formula & symmetry & system & method & QTAIM (Bader) net atomic charge of Fe at the saddle point [e] & transition-state iron magnetic moment [μB] & relaxation volume ΔV$_{rel}$ at the transition state [Å3] & nearest iron-carbon distance at the transition state [angstrom] & nearest iron-titanium distance at the transition state [angstrom] \\
\hline
TiC & Fm-3m & Fe migration by the interstitial mechanism & DFT-r2SCAN & 0.37 & 0 & 16.6 & 1.79 & 1.86 \\